{"compound": "monoclinic Ta4WC5", "space_group": "C2/m", "method": "PET-OMat-S (machine-learned potential)", "volume [Å³/atom]": 11}
{"compound": "tetragonal Pb2FeTaO6", "space_group": "P4/mmm", "method": "r²SCAN", "remark": "not the ground state; doubtful", "volume [Å³/atom]": 13}